Simulation summary

Crystal & Space group & System & Functional & Remark & Result \\
\hline
anosovite-type tantalum(V) nitride & - & Sb at the Ta position, 8f Wyckoff site, 6 N neighbours, mean distance 2.09 Å & r2SCAN meta-GGA & - & Bader charge of the Sb atom (defect charge 0) 2.67 e \\
ZnInGaO4 & R3m & Sb on Zn's site & r2SCAN meta-GGA & - & Bader charge of the Sb atom (defect charge +3) 2.95 e; Bader charge of the Sb atom (defect charge +2) 2.50 e; Bader charge of the Sb atom (defect charge +1) 2.06 e \\
rhombohedral perovskite lanthanum aluminate & - & Sb at the La position & r2SCAN meta-GGA & - & Bader charge of the Sb atom (defect charge +2) 2.84 e; Bader charge of the Sb atom (defect charge 0) 1.95 e \\
aluminum arsenide (AlAs) & - & Sb at the Al position & r2SCAN meta-GGA & - & Bader charge of the Sb atom (defect charge +2) 0.60 e; Bader charge of the Sb atom (defect charge +1) 0.58 e; Bader charge of the Sb atom (defect charge 0) 0.57 e \\
BN & F-43m & Sb on B's site & r2SCAN meta-GGA & - & Bader charge of the Sb atom (defect charge +2) 2.64 e; Bader charge of the Sb atom (defect charge +1) 2.23 e; Bader charge of the Sb atom (defect charge 0) 1.92 e \\
zinc orthostannate (Zn$_2$SnO$_4$) & P4$_1$22 & Sb at the Zn position, 4c Wyckoff site, 4 O neighbors, mean distance 1.99 Å & r2SCAN meta-GGA & - & Bader charge of the Sb atom (defect charge +3) 2.89 e; Bader charge of the Sb atom (defect charge +2) 2.43 e; Bader charge of the Sb atom (defect charge +1) 2.04 e \\
tetragonal lead titanate & P4mm & Sb at the Ti position & r2SCAN meta-GGA & - & Bader charge of the Sb atom (defect charge +1) 3.08 e; Bader charge of the Sb atom (defect charge -1) 2.07 e \\
α-calcium fluoride & - & Sb at the Ca position & r2SCAN meta-GGA & this charge state isn't settled & Bader charge of the Sb atom (defect charge +3) 3.44 e; Bader charge of the Sb atom (defect charge +1) 2.30 e; Bader charge of the Sb atom (defect charge -1) 0.88 e; Bader charge of the Sb atom (defect charge -2) 0.16 e; Bader charge of the Sb atom (defect charge -3) -0.55 e; Bader charge of the Sb atom (defect charge -4) -1.31 e \\